Computed values

Sr2SeTe [P4/mmm] by HSE06 (remark: doubtful: it includes the strain energy of another functional's geometry) => relative total energy (R3̄m phase taken as zero) 24.89 meV per atom
InO [I4/mmm] by HSE06 => calculated E_g 1.6 eV
ordered Mg₀.₂₅Cd₀.₅Zn₀.₂₅Se [P3m1, trigonal] by PBEsol => CBM effective mass 0.09 m₀
ordered Sc₀.₁₂₅Ga₀.₇₅Al₀.₁₂₅N [P4̄2m, tetragonal] by PBEsol => bulk elastic modulus 182 GPa
CdHe2HfF6 [Fm-3m] by PBEsol => ε(0) 6
CaCdP₄Sn₂ [I4̄, tetragonal] by PBEsol => CBM effective mass 0.11 m₀
HfMgN₂ [R3̄m, rhombohedral] by SCAN0 => calculated E_g 3.2 eV
YAlCO [R-3m] by PBEsol => unit cell dimension a 3.444 Å, c-axis lattice parameter 30.79 Å, crystal density 4.533 g/cc, average nearest-neighbor distance 2.036 Å